Computed values

With PBE0-D3(BJ)//ωB97X-D3(BJ), we obtain for the splitting of a free AlFBr molecule into neutral AlBr and F fragments (remark: not checked against measurements) a bond dissociation energy at 0 K of 4.62 eV.
Calculations on the gas-phase dissociation Ta(NtBu)Br2 → TaBr2 + NtBu with ωB97M-V//ωB97X-D3(BJ) (remark: not checked against measurements; a ground state's spin is unsure) yield a bond dissociation energy at 0 K of 6.17 eV.
With B2GP-PLYP-D3(BJ)//ωB97X-D3(BJ), we obtain for the gas-phase dissociation WCp(NO) → WCp + NO (remark: not checked against measurements; a ground state's spin is unsure; a structure keeps a stray imaginary mode) a bond dissociation energy at 0 K of 3.68 eV.
Calculations on the gas-phase dissociation WCl5(PMe3) → WCl4(PMe3) + Cl with r2SCAN-D4//ωB97X-D3(BJ) (remark: not checked against measurements) yield a bond dissociation energy at 0 K of 2.86 eV.
Calculations on the dissociation of gaseous Ga(O₂CH)₂ into Ga(O₂CH) and O₂CH with r2SCAN-D4//ωB97X-D3(BJ) (remark: not checked against measurements) yield a bond dissociation energy at 0 K of 2.33 eV.
With PBE0-D3(BJ)//ωB97X-D3(BJ), we obtain for the gas-phase dissociation Mg(iPr)Cl → Mg(iPr) + Cl (remark: not checked against measurements) a bond dissociation energy at 0 K of 4.68 eV.
Calculations on the gas-phase dissociation RuHCl → RuCl + H with r2SCAN-D4//ωB97X-D3(BJ) (remark: not checked against measurements; a ground state's spin is unsure) yield a bond dissociation energy at 0 K of 2.57 eV.
Calculations on the splitting of a free CF₃CH₂OH molecule into neutral CF₃CHOH and H fragments (parent molecule: 2,2,2-trifluoroethanol) with PBE0-D3(BJ)//ωB97X-D3(BJ) (remark: not checked against measurements) yield a bond dissociation energy at 0 K of 3.88 eV.
Calculations on the gas-phase dissociation SiCl3(NEtMe) → SiCl3 + NEtMe with r2SCAN-D4//ωB97X-D3(BJ) (remark: not checked against measurements) yield a bond dissociation energy at 0 K of 3.76 eV.
Calculations on the gas-phase dissociation SeMe2 → SeMe + CH3 with CCSD(T)//ωB97X-D3(BJ) (remark: not checked against measurements) yield a bond dissociation energy at 0 K of 2.62 eV.
With CCSD(T)//ωB97X-D3(BJ), we obtain for the splitting of a free CoCl(CO)₂ molecule into neutral Co(CO)₂ and Cl fragments (remark: not checked against measurements) a bond dissociation energy at 0 K of 3.67 eV.
Calculations on the unimolecular decomposition of (CH₂SiH₃)₂ to 2 CH₂SiH₃ in the gas phase (parent molecule: 1,4-disilabutane) with B2GP-PLYP-D3(BJ)//ωB97X-D3(BJ) (remark: not checked against measurements) yield a bond dissociation energy at 0 K of 3.45 eV.
Calculations on the gas-phase dissociation Ni(OMe)2 → Ni(OMe) + OCH3 with PBE0-D3(BJ)//ωB97X-D3(BJ) (remark: not checked against measurements) yield a bond dissociation energy at 0 K of 3.60 eV.
With B2GP-PLYP-D3(BJ)//ωB97X-D3(BJ), we obtain for the gas-phase dissociation InMe2(NEtMe) → InMe2 + NEtMe (remark: not checked against measurements) a bond dissociation energy at 0 K of 2.71 eV.
With B2GP-PLYP-D3(BJ)//ωB97X-D3(BJ), we obtain for the splitting of a free AlCl₂(OH) molecule into neutral AlCl(OH) and Cl fragments (remark: not checked against measurements) a bond dissociation energy at 0 K of 4.96 eV.
With B2GP-PLYP-D3(BJ)//ωB97X-D3(BJ), we obtain for the gas-phase dissociation GeF3Br → GeF2Br + F (remark: not checked against measurements) a bond dissociation energy at 0 K of 5.17 eV.
With r2SCAN-D4//ωB97X-D3(BJ), we obtain for the dissociation of gaseous RuH(PF₃)₃ into RuH(PF₃)₂ and PF₃ (remark: not checked against measurements) a bond dissociation energy at 0 K of 1.79 eV.
Calculations on the gas-phase dissociation tBuCOOH → (CH3)3CCO2 + H (parent molecule: pivalic acid) with PBE0-D3(BJ)//ωB97X-D3(BJ) (remark: not checked against measurements) yield a bond dissociation energy at 0 K of 4.39 eV.
Calculations on the gas-phase dissociation PH(iPr) → PH + iPr with ωB97M-V//ωB97X-D3(BJ) (remark: not checked against measurements) yield a bond dissociation energy at 0 K of 2.68 eV.
Calculations on the splitting of a free GaHF molecule into neutral GaH and F fragments with r2SCAN-D4//ωB97X-D3(BJ) (remark: not checked against measurements) yield a bond dissociation energy at 0 K of 4.26 eV.
Calculations on the gas-phase dissociation InHFCl → InFCl + H with PBE0-D3(BJ)//ωB97X-D3(BJ) (remark: not checked against measurements) yield a bond dissociation energy at 0 K of 2.74 eV.
Calculations on the gas-phase dissociation InEtCl → InCl + C2H5 with r2SCAN-D4//ωB97X-D3(BJ) (remark: not checked against measurements) yield a bond dissociation energy at 0 K of 0.43 eV.
With PBE0-D3(BJ)//ωB97X-D3(BJ), we obtain for the gas-phase dissociation W(tBu)F5 → W(tBu)F4 + F (remark: not checked against measurements) a bond dissociation energy at 0 K of 4.16 eV.
Calculations on the gas-phase dissociation TeBr4 → TeBr3 + Br with r2SCAN-D4//ωB97X-D3(BJ) (remark: not checked against measurements) yield a bond dissociation energy at 0 K of 1.85 eV.